Simulation summary

Task: estimate the DFT (r2SCAN) result for monoclinic Mg2AgGa2Al2 (C2/m, #12).
Answer: Re(ε) at 633 nm -17 and imaginary part of the dielectric function at 633 nm 27

Task: estimate the DFT (r2SCAN) result for tetragonal Pt12Ga3Ge (P4/mmm, #123).
Answer: Re(ε) at 633 nm 17 and imaginary part of the dielectric function at 633 nm 45

Q: What does DFT (r2SCAN) give for WPd12Al3 (P4/mmm)?
A: The Re(ε) at 633 nm is -6.8 and the imaginary part of the dielectric function at 633 nm is 34.

Task: estimate the DFT (r2SCAN) result for tetragonal La2Sn5Ge (I4mm, #107).
Answer: Re(ε) at 633 nm -11 and imaginary part of the dielectric function at 633 nm 25

Q: What does DFT (r2SCAN) give for hexagonal Zr4SnSbN2 (P-6m2, #187)?
A: The Re(ε) at 633 nm is 0.81 and the imaginary part of the dielectric function at 633 nm is 20.

Q: What does DFT (r2SCAN) give for Pd4Pt4Cu (I4/mmm)?
A: The Re(ε) at 633 nm is -19 and the imaginary part of the dielectric function at 633 nm is 22.

Q: What does DFT (r2SCAN) give for tetragonal Y2MgPt4Al3 (P-4m2, #115)?
A: The Re(ε) at 633 nm is -6.7 and the imaginary part of the dielectric function at 633 nm is 12.

Q: What does DFT (r2SCAN) give for Mg2Pt3Cu2 (Cmmm)?
A: The Re(ε) at 633 nm is -4.0 and the imaginary part of the dielectric function at 633 nm is 18.

Q: What does DFT (r2SCAN) give for rhombohedral BaAgAuIn (R3m, #160)?
A: The Re(ε) at 633 nm is -7.1 and the imaginary part of the dielectric function at 633 nm is 7.7.

Task: estimate the r2SCAN+rVV10 result for orthorhombic Y4Te3S (Cmmm, #65).
Answer: Re(ε) at 633 nm -1.6 and imaginary part of the dielectric function at 633 nm 8.5

Task: estimate the DFT (r2SCAN) result for cubic Rh2NiGa (Fm-3m, #225).
Answer: Re(ε) at 633 nm -4.7 and imaginary part of the dielectric function at 633 nm 38

Task: estimate the DFT (r2SCAN) result for cubic TmRuGa3 (Pm-3m, #221).
Answer: Re(ε) at 633 nm 3.3 and imaginary part of the dielectric function at 633 nm 27

Task: estimate the r2SCAN+rVV10 result for cubic Au3HfTe4 (P-43m, #215).
Answer: Re(ε) at 633 nm 12 and imaginary part of the dielectric function at 633 nm 2.1

Q: What does DFT (r2SCAN) give for hexagonal Pd6Al2P (P-62m, #189)?
A: The Re(ε) at 633 nm is 8.6 and the imaginary part of the dielectric function at 633 nm is 25.

Q: What does DFT (r2SCAN) give for ScTiB4 (P6/mmm)?
A: The Re(ε) at 633 nm is 8.0 and the imaginary part of the dielectric function at 633 nm is 15.

Task: estimate the DFT (r2SCAN) result for tetragonal Pd2ZnIn (P4/mmm, #123).
Answer: Re(ε) at 633 nm -4.9 and imaginary part of the dielectric function at 633 nm 6.1

Q: What does DFT (r2SCAN) give for BaSr2Mg3 (P4/mmm)?
A: The Re(ε) at 633 nm is -3.2 and the imaginary part of the dielectric function at 633 nm is 13.

Task: estimate the DFT (r2SCAN) result for tetragonal MnNi5Te (P4/mmm, #123).
Answer: Re(ε) at 633 nm -11 and imaginary part of the dielectric function at 633 nm 23

Q: What does r2SCAN+rVV10 give for tetragonal Sr2AgBi (P4/mmm, #123)?
A: The Re(ε) at 633 nm is -1.2 and the imaginary part of the dielectric function at 633 nm is 13.

Task: estimate the r2SCAN+rVV10 result for Zr3SbS8 (R-3m).
Answer: Re(ε) at 633 nm 11 and imaginary part of the dielectric function at 633 nm 5.4

Task: estimate the DFT (r2SCAN) result for tetragonal Y2Pd2Pt4B (I4/mmm, #139).
Answer: Re(ε) at 633 nm 8.4 and imaginary part of the dielectric function at 633 nm 24

Q: What does DFT (r2SCAN) give for trigonal YMgCu2Ge2 (P-3m1, #164)?
A: The Re(ε) at 633 nm is 3.9 and the imaginary part of the dielectric function at 633 nm is 15.

Task: estimate the DFT (r2SCAN) result for monoclinic NiPtZn3 (C2/c, #15).
Answer: Re(ε) at 633 nm -5.1 and imaginary part of the dielectric function at 633 nm 17

Q: What does DFT (r2SCAN) give for trigonal Ba2Pd4AlSn (P-3m1, #164)?
A: The Re(ε) at 633 nm is -1.8 and the imaginary part of the dielectric function at 633 nm is 7.1.